Simulation summary

## o-HfO2 (Pca21, orthorhombic), In substituting for Hf (In_Hf), charge 0, spin 1/2, about C1 symmetry, nucleus: O with 3 Hf at 2.05 to 2.15 Å, 4.92 Å from the atom with the most spin
DD-PBE0 on HSE06 geometries results
remark: a lower, rearranged state exists; the electron may be partly the host's own
isotropic ¹⁷O hyperfine coupling a: -3.22 MHz
axial ¹⁷O hyperfine coupling b (A∥ = a + 2b): -4.40 MHz
quadrupole coupling eQVzz/h of ¹⁷O: 1.20 MHz
net spin on the atom (in its Voronoi cell): 0.025 electrons

## beta-Ga2O3, N–Cl defect pair (N_O–Cl_O), charge +1, spin 1/2, on the O site with 3 Ga at a mean 1.91 Å and the O site with 3 Ga at a mean 1.87 Å, about C1 symmetry, nucleus: Ga with 4 O at 1.82 to 1.88 Å, 3.4 Å from the atom with the most spin
PBEsol on HSE06 geometries results
quadrupole coupling eQVzz/h of ⁶⁹Ga: 17.5 MHz
net spin on the atom (in its Voronoi cell): -0.001 electrons

## SiH2Cl2 over fluorinated c-In2O3(111) (bixbyite, 10.1 F per nm²), coverage 0.56 per nm², reacted: split into SiH2FCl (with F from the surface, unbound) and Cl (on In), 1 Si-Cl bond opened
rev-vdW-DF2//r2SCAN+rVV10 results
remark: not checked against measurements; one of several forms of this termination; other products may be lower
reactive adsorption energy from the gas (negative if exothermic): -1.24 eV

## free-standing Hf0.5Zr0.5O2 slab (parent phase: antipolar orthorhombic Pbca, orientation: (100), cation layers: 6), indexed on a 10.0 × 5.2 × 5.1 Å cell, Hf and Zr in alternate planes, with 2 × (O replaced by 2 F) on each face per 27 Å² cell
HSE06 on r2SCAN+rVV10 geometries results
remark: not checked against measurements; the bare film is only metastable
energy change from the bare film (per O replaced by 2 F, taking up HF and giving off H2O, negative if favorable): -2.356 eV
change in ionisation energy from the bare film (from the bulk band edge, mean of both faces): 0.16 eV

## Cl_O in low-density a-InGaZnO4 (4.75 g/cm³), at an O site originally bonded to Zn at 1.95 Å, Zn at 2.00 Å, Zn at 2.05 Å, In at 2.06 Å, Fermi level at the conduction band minimum, against ½Cl2 and ½O2
HSE06 (relaxed in HSE06) results
remark: a learned potential made the glass; not checked against measurements; one site in one model; includes a lasting rearrangement of the glass
formation energy (charge +1): 1.25 eV

## clean (100) surface of TiN, B atom (in B2H5; bonded to 4 H and B) of the adsorbed product of the step B2H6 → H* + B2H5* (B2H6 dissociates at its B-H bond), coverage 0.86 per nm²
PBEsol ΔSCF on r2SCAN+rVV10 geometries results
remark: not checked against measurements; the product may have lower forms
core-level B 1s binding-energy shift (relative to B bonded to 4 H and B in gaseous B2H6, after adding the adsorbate-free surface's work function): -4.32 eV

## m-ZrO2, C interstitial defect (C_i), net spin 0 μB at charge +4 and 1 μB at charge +3, in a metastable form at charge +4
DFT-HSE06 results
remark: one charge is never the lowest (negative U)
mass-weighted displacement ΔQ between the charge states (+4/+3): 2.65 amu^½ Å
largest displacement of an atom between the charge states (+4/+3): 0.39 Å

## tetragonal SrTiO3 (I4/mcm), Au on Ti's site, charge -2, spin 1/2, about C1 symmetry, nucleus: Au with 6 O at 2.09 to 2.33 Å, part of the defect and with the most spin
DFT-HSE06 results
remark: this charge is never the stable one; some of the distortion may be the host's own
net spin on the atom (in its Voronoi cell): 0.562 electrons
net s spin on the atom (in its PAW sphere): -0.012 electrons
net p spin on the atom (in its PAW sphere): -0.007 electrons
net d spin on the atom (in its PAW sphere): 0.579 electrons

## orthorhombic Mo2C (Pbcn, orthorhombic), ζ-Fe2N-type structure, axes a < c < b, in tension along [100], other stresses relaxed
DFT-r2SCAN results
remark: not checked against measurements
engineering tensile strain at the peak stress: 13.8 %

## solid Mn(C2H12B2N)2 (C2H12B2N has SMILES [BH3-][N+]([BH3-])(C)C), molecular crystal, space group I-42d, 4 formula units per primitive cell
rev-vdW-DF2 results
remark: this method missed its lab check on differences between like compounds; this functional's sublimation energies depend on the pseudopotentials
static sublimation energy (no vibrations): 99.6 kJ/mol
sublimation enthalpy at 298 K: 95.6 kJ/mol
energy to separate the crystal into unrelaxed molecules: 100.7 kJ/mol
energy change of a free molecule on relaxing from its shape in the crystal: -1.1 kJ/mol

## complex formed between SnCl4 and SiCl3 prior to the gas-phase abstraction yielding SnCl3 and SiCl4, doublet
ωB97X-D3(BJ) results
Sn-Cl distance (bond that the reaction breaks): 2.28 Å
Sn-Cl Mayer bond order (bond that the reaction breaks): 1.03
Si-Cl distance (bond that the reaction forms): 3.47 Å
Si-Cl Mayer bond order (bond that the reaction forms): 0.03

## tetragonal TiTaN2 (I41/amd, tetragonal), oxygen trapped by the titanium vacancy
DFT-r2SCAN results
remark: not checked against measurements; the real crystal is probably full of vacancies, unlike this ideal one
log10 of the vacancies per host atom needed to trap half of the O (100 °C): -11.5
log10 of the vacancies per host atom needed to trap half of the O (400 °C): -6.8
log10 of the vacancies per host atom needed to trap half of the O (800 °C): -4.7

## hydrogenated a-Si containing 10 atomic percent hydrogen (represented by H12Si108), reaction Si-Si + CH3OH → Si-OCH3 + H-Si of one molecule with one Si-Si bond, at one 2.43 Å bond picked for a low product, with the attacked Si bonded to 4 Si, and the leaving Si to 4 Si at angles of 62°, 91° and 119° to the bond
r2SCAN on r2SCAN+rVV10 geometries results
remark: barely checked against measurements; a learned potential made the glass; other bonds change too; probably about 0.2 eV too low, to judge by coupled cluster on molecules; next to no barrier is left with zero-point energy; a higher saddle may lie on the way
activation barrier (from the molecule's lowest state beside the bond): 0.08 eV

## distorted cubic TaN(100) without adsorbates, Cl atom (bonded to W) of intact adsorbed WCl5, coverage 0.65 per nm²
RPBE ΔSCF on r2SCAN+rVV10 geometries results
remark: its lab check passed, but had no case like this; the thin slab distorts; the surface is metastable, as it has a lower form; the slab is probably too thin, so it may be 0.4 eV off
core-level Cl 2p3/2 binding energy (from the Fermi level, calibrated to one measured line): 197.75 eV

## Mo(110), with half a layer of O in threefold hollows (2×1), C atom (in C8H21N2Si; bonded to N and 3 C; one of 2 alike) of reacted SiH2(NHtBu)2 (split into C8H21N2Si (on O) and H (on Mo)), coverage 0.55 per nm²
PBEsol ΔSCF on r2SCAN+rVV10 geometries results
remark: its lab check passed, but had no case like this; other products may be lower
core-level C 1s binding energy (from the Fermi level, calibrated to one measured line): 286.40 eV

## Ge(111), with one H on each top Ge atom, etch step (*Ge)GeF3 → *GeF + GeF2(g) (GeF2 leaving), 1.25 nm² cell
transition-state theory on HSE06-D3(BJ)//r2SCAN+rVV10 with a ωB97M-V cluster correction results
remark: r2SCAN+rVV10 missed its lab check on barriers
log10 of the rate constant of crossing the barrier in s⁻¹ (25 °C): -6.3
log10 of the rate constant of crossing the barrier in s⁻¹ (250 °C): 2.0
log10 of the rate constant of crossing the barrier in s⁻¹ (600 °C): 6.4

## monoclinic (P21/c) Hf0.5Zr0.5O2 with Ga on 3.12% of cation sites and F on 1.56% of anion sites, stress-free, one quasi-random Zr16Hf15GaO63F cell
r2SCAN+rVV10 results
remark: not checked against measurements
mean optical permittivity: 4.69

## an N vacancy with added H near the interface of SiO2 on the polar faces of GaN, 3.9 Å into the GaN from interface 1, the Ga face, (0001), of GaN against SiO2
DFT-r2SCAN results
remark: one site in one model; shallow levels aren't counted; the passivant doesn't stay bonded at the defect
stable charge with the Fermi level at the VBM of GaN: 2 e
stable charge with the Fermi level at the CBM of GaN: 0.00 e

## CO adsorbed on Al-terminated Ni2Al3(10-11)
r2SCAN+rVV10//rev-vdW-DF2 results
remark: the same calculation in rev-vdW-DF2 missed its lab check on binding energies
harmonic free energy of adsorption at 10 Pa (200 °C): -0.41 eV
harmonic free energy of adsorption at 10 Pa (300 °C): -0.16 eV
harmonic free energy of adsorption at 10 Pa (400 °C): 0.09 eV

## reaction Ru(chd)(CO)3* + O* → Ru(CO)3* + cyclo[CH(O)CH2CH2CHCHCH]* on Ru(10-15) precovered with 5.9 O per nm², 1.69 nm² cell, chd: 1,3-cyclohexadiene
harmonic transition-state theory on rev-vdW-DF2 results
remark: this method missed its lab check on clean surfaces' barriers; a ligand is bound by another atom than usual; the layer rearranges into a higher form than its reference, and a lower one may exist; an adsorbed state may be short-lived; the barrier may be far too high, as the path may not begin at the reactant's lowest pose; the search may have missed a lower arrangement of the layer; only an estimate, as no saddle converged; may be too fast, as any rise to the separated fragments isn't counted
log10 of the forward rate constant in s⁻¹ (200 °C, per site at unit coverages): -6.4
log10 of the forward rate constant in s⁻¹ (300 °C, per site at unit coverages): -2.8
log10 of the forward rate constant in s⁻¹ (400 °C, per site at unit coverages): -0.3

## amorphous indium gallium zinc oxide with an atomic ratio of In:Ga:Zn = 5:1:6, Zn atom (with a share of the trapped electrons; neighbours O at 1.94, 1.95 and 2.03 Å; nearest metal In at 2.50 Å; 3.86 Å from the defect) at an O vacancy holding one H (charge -1; as H on metal; the missing O was bonded to 3 In and 1 Zn; nearest metals Zn at 1.7 Å, In at 1.9 Å, In at 2.7 Å, Zn at 3.1 Å and In at 3.2 Å)
DFT-r2SCAN results
remark: not checked against measurements; a learned potential made the glass; metals trap two of the electrons, and in HSE06 such forms are almost never as stable as charge +1; without the cell's charged background, about 0.2 eV higher per unit of positive charge; with the core hole its sign may differ
initial-state Zn 1s binding-energy shift (relative to its element's mean in the defect-free film): 0.65 eV
initial-state Zn 1s binding-energy shift (relative to the same atom without the defect): 0.24 eV

## B on Si's site with added H near the interface of pseudomorphic Si0.75Ge0.25 on Si(001), 3.4 Å into the Si0.75Ge0.25 from interface 1
TASK results
remark: one site in one model; one charge is only metastable; the passivant doesn't stay bonded at the defect; the same calculation in HSE06 missed its lab check
transition level above valence band of Si0.75Ge0.25 (0/-2): 0.92 eV

## amorphous indium gallium zinc oxide with an atomic ratio of In:Ga:Zn = 2:3:1, O atom (bonded to 2 In and 1 Ga; 2.94 Å from the defect) at interstitial H (charge -1; as a hydroxyl; nearest metals Ga at 2.1 Å, Ga at 2.3 Å, In at 2.4 Å, Zn at 2.7 Å and Zn at 3.2 Å)
HSE06 on r2SCAN geometries results
remark: such values missed their lab check; a learned potential made the glass; the structure isn't a minimum in HSE06; metals trap two of the electrons, and in HSE06 such forms are almost never as stable as charge +1
quadrupole coupling C_Q of ¹⁷O: 4.78 MHz

## H3O⁺-assisted hydrolysis of the Hf–N bond of Hf(OH)3-NHHf(OH)3 (a model cluster for the oxidized hafnium nitride surface) in water, 3 further explicit waters, etchant at 1 mol/L, hydrolysis
LC-ωPBE-D3(BJ)/SMD//B3LYP-D4 results
remark: this method missed its lab check; includes the metal's uptake of water; the metal may hold too few waters; forms with a further bridge, which can be much lower, were left out
Gibbs energy of the reactant complex relative to the separated reactants (25 °C): -196.7 kJ/mol

## theta-Al2O3 (C2/m, monoclinic), Si–N defect pair (Si_Al–N_O), in its lowest form at each charge
DFT-r2SCAN results
remark: the supercell may bias an open shell's anisotropy; not checked against measurements
slope of the formation energy with tensile biaxial strain in the (001) plane (charge +1, Fermi level at the valence band top): -59 meV/%
slope of the formation energy with tensile strain under uniaxial stress along [100] (charge +1, Fermi level at the valence band top): -28 meV/%

## hexagonal La2O3 (P-3m1), Si on La's site next to a vacancy of O, charge +2, spin 1/2, on the O site with 6 La at a mean 2.73 Å, about Cs symmetry, nucleus: Si with 4 O at 1.65 to 1.68 Å, part of the defect, 6.0 Å from the atom with the most spin
r2SCAN on HSE06 geometries results
remark: the isotropic part lacks core polarization
isotropic ²⁹Si hyperfine coupling a: 1.05 MHz
axial ²⁹Si hyperfine coupling b (A∥ = a + 2b): -0.23 MHz

## loss of one H atom from adsorbed CH3C(O)CHCCH2 to the Al/Ru-terminated RuAl(110) surface, leaving CH2CCHC(CH2)O* and H*
optB88-vdW//rev-vdW-DF2 results
remark: the same calculation in rev-vdW-DF2 missed its lab check
activation barrier from the adsorbed reactant: 0.59 eV
energy of the transition state relative to the gas-phase reactant: -2.58 eV

## bare AlN(10-10), ordered monolayer of the thiol C11H24OS (R-SH → RS* + H*, R = 11-hydroxyundecyl, H* on a surface anion)
rev-vdW-DF2 results
remark: this kind of calculation missed its lab check
packing density with the lowest energy per molecule (out of 2.59, 3.24 and 4.32): 2.59 molecules/nm²

## cubic CaF2, Pb substituting for Ca (Pb_Ca), with the pure elements as reservoirs
r2SCAN with HSE06 band edges results
remark: not checked against measurements
formation energy with Fermi level in mid gap: 5.35 eV
most stable charge with Fermi level in mid gap: 0.00 e

## hydrolysis of the Si–O bond in the SiO2 cluster model SiF3-OSiH3 by H2O in aqueous solution, 6 further explicit waters, in pure water, associative path
ωB97M-V/C-PCM//B3LYP-D4 results
remark: this method missed its lab check
Gibbs energy of the reactant complex relative to the separated reactants (25 °C): 25.3 kJ/mol
Gibbs energy of the first intermediate relative to the separated reactants (adduct, 25 °C): 9.3 kJ/mol
Gibbs energy of the second transition state relative to the separated reactants (H transfer, 25 °C): 16.5 kJ/mol
Gibbs energy of the second intermediate relative to the separated reactants (adduct, 25 °C): 12.9 kJ/mol
Gibbs energy of the product complex relative to the separated reactants (25 °C): 24.9 kJ/mol

## O vacancy with added S near the amorphous Al2O3/amorphous In3GaZn2O8 interface, 0.4 Å into the amorphous Al2O3 from interface 1
DFT-r2SCAN results
remark: one site in one model; a lower structure may be missing; the passivant doesn't stay bonded at the defect; its depth differs with its charge; not checked against measurements
binding energy (positive if bound) relative to a free S atom (Fermi level at the VBM of amorphous In3GaZn2O8): 2.90 eV
binding energy (positive if bound) relative to a free S atom (Fermi level at mid-gap of amorphous In3GaZn2O8): 1.35 eV

## β-Si3N4(0001) functionalized with 6.0 NH2 and 6.0 NH per square nanometer, reaction N-H* + InCp → N-In* + CpH (first ligand exchange), 1.50 nm² cell
transition-state theory on rev-vdW-DF2//r2SCAN+rVV10 results
remark: r2SCAN+rVV10 missed its lab check on barriers; the products lie above the transition state
log10 of the rate constant of crossing the barrier in s⁻¹ (from the adsorbed state, 300 °C): 3.1
log10 of the rate constant of crossing the barrier in s⁻¹ (from the adsorbed state, 400 °C): 4.4